Calculated properties

Compound & Symmetry & Case & Theory & Remark & Result \\
\hline
GaAl₂BSb₄ & Imm2, no. 44 & - & PET-OMat-S (machine-learned potential) & - & frequency of the lowest Γ-point optical mode (negative values denote imaginary frequencies) -71.81 cm⁻¹ \\
Pb₄S₂SeTe & I4̄2m, no. 121 & - & MS0 & doubtful & orientationally averaged effective hole mass (harmonic average) 0.569 m_0 \\
Co₄Pt₆Ni₂CuAu₃ & P1, no. 1 & - & HISS & - & net magnetic moment μ 0.73 μ_B/atom \\
Zn₂GaAl₃O₈ & Cm, no. 8 & on the lattice of Zn2InAl3O8 & SCAN & - & computed minimum vertical band gap 2.631 eV \\
TaPt₃ & Pm3̄m, no. 221 & +1% biaxial strain in the (110) plane & LAK & - & density of states N(E) averaged over approximately E_F ± 0.2 eV 1.159 states/eV per atom; mean Fermi speed 2.641 10⁵ m/s \\
CdHgSeTe & Pmm2, no. 25 & +3% biaxial strain in the (010) plane & LAK & - & strain-induced change in total energy 11.84 meV per atom; ⟨σ_∥⟩ (tension positive) 1.762 GPa \\
PbCdSe2 & C2/m & - & HSE06 & - & computed electronic band gap 0.64 eV \\
monoclinic benzene (C6H6) & P21/c & +1.5% biaxial strain in the (001) plane & DD-PBE0 & - & computed minimum vertical band gap 7.128 eV \\
Cs2UO2Cl4 & C2/m & +1.5% biaxial strain in the (001) plane & DD-RSH-CAM & - & computed electronic band gap 7.10 eV \\
Ag2CdGeTe3S & Cm & Cm order with 67% unlike pairs & HSE06 & - & computed electronic band gap 0.70 eV \\
HfB₁₂ & Fm3̄m, no. 225 & - & r2SCAN & - & optical reflectance for 589 nm light 25.50 %; refractive index at a wavelength of 589 nm 1.324; k (589 nm) 1.307; refractive index at a wavelength of 193 nm 2.173; k (193 nm) 1.599 \\
SiTe & Cmc2₁, no. 36 & +1.5% uniaxial strain along [001] & rev-vdW-DF2 & - & strain-induced change in total energy 1.487 meV per atom; axial stress under uniaxial loading (tensile positive) 1.271 GPa \\
C₂I₄O₂Pt₂ & C2/c, no. 15 & at 1 GPa & rev-vdW-DF2 & doubtful & electron band mass 1.85 m_0 \\
anti-ReO3 Cu₃N & - & +0.8% biaxial strain in the (110) plane & r²SCAN+D3(BJ)-ATM & - & strain-induced change in total energy 0.942 meV per atom; ⟨σ_∥⟩ (tension positive) 1.393 GPa \\
WCd₆ & Fm3̄m, no. 225 & - & PBEsol & - & VRH Poisson's ratio 0.307; v_L (polycrystal) 3.839 km/s; polycrystalline shear wave velocity 2.027 km/s; Debye temperature from elastic constants 244.8 K \\
Cu₅AgP & P4/mmm, no. 123 & - & r2SCAN & - & mass density 8.193 g/cm3; mean nearest-neighbour distance 2.416 angstrom; unit-cell edge length a 3.878 angstrom; lattice parameter c 6.154 angstrom; mean first-shell distance at the Cu site 2.535 angstrom \\
WZrSiGe₃ & C2, no. 5 & - & PET-OMat-S (machine-learned potential) & - & K_0 137 GPa \\
MnNi5Ga4 & P4/mmm & - & HSEsol & - & net magnetic moment μ 0.51 μ_B/atom \\
LiSbO₃ & R3̄c, no. 167 & - & SevenNet-l3i5 (machine-learned potential) & - & G_VRH 90.72 GPa; VRH Young's modulus 225.6 GPa; second-order elastic constant C11 277.2 GPa; second-order elastic constant C12 87.32 GPa; second-order elastic constant C13 92.00 GPa; second-order elastic constant C33 227.8 GPa \\
MgBi2O4 & C2/m & - & HISS & doubtful & electron band mass 0.60 m_0 \\
MgZrPd₂ & Cmmm, no. 65 & - & PET-OMAD-S (machine-learned potential) & - & heat of formation -0.68 eV per atom \\
Mo₃Co₄Sn₂ & P3̄m1, no. 164 & +1.12% shear strain between [1-100] and [0001] & r²SCAN+rVV10 & - & density of states N(E) averaged over approximately E_F ± 0.2 eV 0.570 states/eV per atom; spin polarisation of the electronic states near the Fermi level 26.59 %; maximum atom-resolved spin moment 1.674 μ_B \\
Ga₄AlN₂Sb₃ & R3m, no. 160 & - & r²SCAN+D4 & - & density of states N(E) averaged over approximately E_F ± 0.2 eV 0.138 states/eV per atom \\
NaLaTl₂I₆ & R3, no. 146 & - & HSE06 & - & computed minimum vertical band gap 4.163 eV; orientationally averaged effective hole mass (harmonic average) 1.682 m_0 \\